When a neutral Zn self-interstitial in ZnIn5Te8 (C2) (28-atom cell) is calculated with BEEF-vdW (remark: doubtful: a reported test of magnetic order or of stability may not show what is said of it), the density of states within about 0.4 eV of the Fermi level is 0.146 states/eV per atom.
We ran DFT-PBEsol on a (110) slab of BaSr2CrF8 (P-1) (3.5 Å film) and found that its magnetic moment is 0.3 μB/atom.